InGaZnO$_4$ in the amorphous state, Ga atom (bonded to 4 O; 2.66 Å from the defect) at interstitial H (charge -1; as a hydroxyl; nearest metals Zn at 2.4 Å, Ga at 2.7 Å, In at 2.8 Å, In at 2.9 Å and Zn at 3.3 Å) by r2SCAN (remark: such values missed their lab check; a learned potential made the glass; metals trap two of the electrons, and in HSE06 such forms are almost never as stable as charge +1; includes a lasting rearrangement of the glass) -> gallium-71 quadrupolar coupling C_Q 22.1 MHz, quadrupolar asymmetry parameter η$_Q$ 0.76